Computed values

According to r²SCAN, Hf2TiCN2 (I4/mmm) (on the lattice of Hf2ZrCN2) has a mean NN distance of 2.248 angstrom and an average nearest-neighbor distance at the 6-coordinate Ti site of 2.296 angstrom.